DFT results

Ni3InSnS2 (P2/m, no. 10) by r²SCAN -> shear modulus 39 GPa, Young's modulus 102 GPa
TlFe(CO3)(SeO3) (R3, no. 146) by r2SCAN+U+rVV10 -> volume 13.7 Å³ per atom
Pd9Au2Hg2InSb2 (001) surface (P4mm, no. 99) by RPBE -> adsorption energy of OOH by RPBE 4.15 eV
NaCu3Ti2Ta2O12 (Pn-3) by r²SCAN (remark: the magnetic order is undecided) -> largest atomic moment 0.50 μB, magnetisation 0.11 T, size of the spin polarisation at Fermi level 100 %, lead of parallel spins over the best other order 2 meV per magnetic atom
Ba2AgAsS (P63/mmc, no. 194) by HSE06 -> calculated least direct gap 1.31 eV, calculated band gap with spin-orbit coupling 0.94 eV
Sb4B3N3 (P321, no. 150) by HSE06 -> calculated least direct gap 0.73 eV, calculated band gap with spin-orbit coupling 0.55 eV
Ti4W6O25 (Cmmm) by r2SCAN+U -> density 6.23 g/cm³, energy above competing phases 14 meV/atom, states at Fermi level 0.08 per eV per atom
Sr4ON (001) surface (P2/m, no. 10) by r²SCAN (remark: on (001), with the saddle 0.19 eV below the gas) -> barrier to splitting gaseous NH3 in r2SCAN 0.00 eV
ZrZn3 (Pm-3m, no. 221) by r²SCAN -> magnetic moment 0.00 μB per atom
NaSc6N2 (P-3m1, no. 164) by PBEsol -> largest atomic moment 0.27 μB, magnetisation 0.02 T, size of the spin polarisation at Fermi level 1 %
HfTaSi (Pnma), (101) surface by r²SCAN -> surface energy 2.41 J/m²
La2InAlO6 (Cmc21, no. 36) by r2SCAN+rVV10 -> shear modulus 39 GPa, Young's modulus 105 GPa
YPt4Al (I4/mmm) by r²SCAN -> volume 16.3 Å³ per atom
Pb2TeO6 (P312, no. 149) by r²SCAN -> bulk modulus 93 GPa
Li3InN2 (Ia-3), (111) surface by r²SCAN -> ionization energy 3.33 eV
TiAg2Al5 (P4/nmm, no. 129) by r²SCAN -> density 5.19 g/cm³, energy above competing phases 29 meV/atom, cohesive energy 3.76 eV/atom, states at Fermi level 0.18 per eV per atom
BiPaO4 (I41/amd, no. 141) by r²SCAN -> density 10.21 g/cm³, energy above competing phases 17 meV/atom, cohesive energy 6.17 eV/atom
HoOs2B2 (111) surface (Fddd, no. 70) by RPBE -> adsorption energy of H by RPBE -1.08 eV, adsorption energy of N by RPBE -1.01 eV, adsorption energy of H less that of N by RPBE -0.07 eV
Nb8O9N7 (Pmm2, no. 25) by r²SCAN -> volume 13.0 Å³ per atom
CoGa5O9 (P-3, no. 147) by r²SCAN -> volume 9.5 Å³ per atom
Ti14Nb5O4N17 (P-1) by r²SCAN -> bulk modulus 254 GPa
BaLa2NiO5 (P-421m, no. 113) by r2SCAN+U -> bulk modulus 93 GPa
Y2NbVO8 (I-4) by r²SCAN -> magnetic moment 0.00 μB per atom
NaBeAs (P63/mmc, no. 194) by HSE06 -> calculated band gap 1.99 eV
Tl2In2SiS6 (110) surface (I4/mcm, no. 140) by r2SCAN+rVV10 -> surface energy 0.27 J/m²
Zn2PtO4 (P1, no. 1) by the study of doping limits (r2SCAN, against HSE06's band edges) -> p-type doping limit above the valence-band top 0.99 eV, n-type doping limit below the conduction-band bottom 1.07 eV, lower doping limit 0.99 eV
Zr28Ti8In8Pb5SnC20Bi6Te (Cm, no. 8) by r²SCAN -> volume 18.8 Å³ per atom
Sr(NO3)2 (Pa-3), (110) surface by r²SCAN -> surface energy 0.31 J/m²
Na7Nb8O24 (R3) by r²SCAN (remark: the magnetic order is undecided) -> largest atomic moment 0.06 μB, magnetisation 0.02 T, lead of parallel spins over the best other order 1 meV per magnetic atom
Ca3Ru4Ge4 (I-43m, no. 217) by r²SCAN -> volume 19.6 Å³ per atom
NbAl (Cmmm), (010) surface by r²SCAN -> surface energy 1.88 J/m²
Ca2Sb2O7 (Fd-3m), element: O by r2SCAN, with a core hole -> mean O 1s binding energy with a core hole 529.84 eV, range of the O 1s binding energies over the sites 3.44 eV